Q: What does HSE06 give for C interstitial near the nitrided SiO2/4H-SiC interface on the polar faces (0.4 Å into the 4H-SiC from interface 1, the Si face, (0001), of 4H-SiC against nitrided SiO2, bonded to 4 Si at charge +2, bonded to 4 Si at charge -2) (remark: one site in one model; the defect moves or rebonds away from this site; a charge may be bound only by the small cell; its depth differs with its charge; this method missed its lab check)?
A: The E_opt(+2 → +1) above E_V of 4H-SiC is 1.26 eV, the relaxation energy after the vertical transition from charge +2 to +1 is 0.66 eV, the E_opt(+1 → +2) above E_V of 4H-SiC is -0.04 eV, the relaxation energy after the vertical transition from charge +1 to +2 is 0.64 eV and the offset ΔQ of the potential energy minima in the configuration coordinate diagram, +2/+1 is 1.5 amu^½ Å.